crystal  space group  system  theory  remark  result
trigonal NiCoRuGe6  No. 156  -  PBEsol  -  volume 15 A^3/atom
orthorhombic HfSnO4  No. 65  -  CHGNet 0.3.0 (machine-learned potential)  without LO-TO splitting  top zone-centre optical mode 686 cm^-1
rhombohedral NbMoN2  No. 166  -  PBE  -  calculated density 8.581 g/cc; nearest-neighbor distance averaged over all atoms 2.189 Å; lattice parameter a 3.124 Å; c lattice constant 14.89 Å; ⟨d⟩ from the Mo site to its 6 NNs 2.189 Å
beta-AlCo  -  +0.5% (110) biaxial strain  PBE  -  lowest optical phonon frequency at Γ (imaginary shown as negative) 316.7 cm^-1
trigonal Ta2HfO6  No. 164  -  MACE-MPA-0 (machine-learned potential)  doubtful: it relaxed to a cell whose proportions differ from the given one's by over 8%; without LO-TO splitting  top zone-centre optical mode 522 cm^-1
monoclinic TaTi2HfSi8  No. 6  -  PET-OMAD-S (machine-learned potential)  -  formation enthalpy -0.6 eV/atom
trigonal AlInN2  No. 156  -1% (0001) biaxial strain  PET-OMat-S (machine-learned potential)  -  E(ε) − E(0) 2.588 meV/atom; average in-plane stress (tensile positive) -3.177 GPa
monoclinic Sn2Si3Ge5  No. 8  -  PET-OMAD-S (machine-learned potential)  -  K0 63 GPa